First-principles data

Crystal & Case & Method & Remark & Result \\
\hline
silicon (100)-(2×1) with a single chlorine on each dimer atom, after 5.1 Cl per nm² are replaced by fluorine & cell area 1.18 nm² & r2SCAN+rVV10 & - & mean Bader charge before the modification (surface Si bonded to 1 F of the added atoms) 0.74 e; mean Bader charge after the modification (surface Si bonded to 1 F of the added atoms) 0.90 e; mean length of the intact back bonds to Si before the modification (surface Si bonded to 1 F of the added atoms) 2.377 Å; mean length of the intact back bonds to Si after the modification (surface Si bonded to 1 F of the added atoms) 2.378 Å \\
initially clean RuAl(110) after adsorption of 4.0 O atoms per nm² & cell area 1.00 nm² & r2SCAN+rVV10 & r2SCAN+rVV10's magnetism here may be an artefact; this coverage is unstable against its neighbours, or a lower structure was missed & mean Bader charge before the modification (surface Al bonded to 1 O of the added atoms) 1.72 e; mean Bader charge after the modification (surface Al bonded to 1 O of the added atoms) 2.14 e; mean length of the intact back bonds to Ru before the modification (surface Al bonded to 1 O of the added atoms) 2.574 Å; mean length of the intact back bonds to Ru after the modification (surface Al bonded to 1 O of the added atoms) 2.589 Å \\